Calculated properties

* NaYSeTe (I2_12_12_1), (001) biaxial strain, ε_∥ = +1.6%, ε_⊥ = 0: HSE calculated direct band gap 3.214 eV
* TiGeSi (Cmmm), at the lattice parameters of WGeSi: GGA-PBEsol DOS near E_F (about ±0.2 eV) 0.815 states/eV per atom, Drude ħω_p (rms average over x, y and z) 5.617 eV, directionally averaged resistivity–mean free path product 8.187 10⁻¹⁶ Ω m²